Within DD-r2SCANH with spin-orbit coupling, Ge2HS4Cl (P1) is found to have a calculated electronic band gap of 4.89 eV. Within r2SCAN+rVV10, Ba2BiCrO6 (Fm-3m) is found to have a calculated electronic band gap of 0.00 eV. Within r²SCAN, Sc6BeP2 (P-62m) is found to have a calculated electronic band gap of 0.00 eV. Within HSE06, LaTeI (Pnma) is found to have a calculated electronic band gap of 2.18 eV. Within PBEsol, LiLuOF2 (P21/c) is found to have a calculated electronic band gap of 4.66 eV. Within r²SCAN, NbNi4As2 (P42/mnm) is found to have a calculated electronic band gap of 0.00 eV. Within HSE06, hexagonal BaF2 is found to have a calculated electronic band gap of 7.99 eV. In experiments on BaF2 (phase not stated), the band gap is 10.75 eV (4.2 K, direct, from n = 1, 2 exciton series extrapolation, exciton series in ε2). Within r2SCAN+rVV10, Cs3Cu8Se6 (C2/m) is found to have a calculated electronic band gap of 0.00 eV. Within HSE06, As2TeS2 (Cm) is found to have a calculated electronic band gap of 1.46 eV. KB2PO6 (P1) was studied in HSE06, where its calculated electronic band gap equals 8.37 eV. Ir3Si (P4/mbm) was studied in r²SCAN, where its calculated electronic band gap equals 0.00 eV. ZnAl2Sb2Te (Imm2) was studied in DD-RSH-CAM with spin-orbit coupling, where its calculated electronic band gap equals 1.91 eV. Within HSE06, InRh2I7 (Fdd2) is found to have a calculated electronic band gap of 0.69 eV. Within r²SCAN, Ruddlesden-Popper K3Zn2F7 is found to have a calculated electronic band gap of 4.92 eV. Within r2SCAN+rVV10, ThZr2Te6 (R-3) is found to have a calculated electronic band gap of 0.45 eV. W3Se4 (R-3) was studied in HSE06, where its calculated electronic band gap equals 0.00 eV. RbPaSe3 (P63cm) (no spin) was studied in r2SCAN+rVV10, where its calculated electronic band gap equals 0.94 eV. Within PBE, NaYO2 (P63/mmc) is found to have a calculated electronic band gap of 3.85 eV. Within PBE, Pd3Pb2S2 (Imma) is found to have a calculated electronic band gap of 0.00 eV. Pb2MgBr2F4 (P4mm) was studied in HSE06, where its calculated electronic band gap equals 4.20 eV. Rb34Sr7S24 (P1) was studied in r²SCAN, where its calculated electronic band gap equals 2.52 eV. Within HSE06, Na6O(SO4)S (F-43m) is found to have a calculated electronic band gap of 2.96 eV. Within r²SCAN, Co5H (C2/c) is found to have a calculated electronic band gap of 0.00 eV. Within HSE06, LiAuCl2 (P6222) is found to have a calculated electronic band gap of 3.24 eV.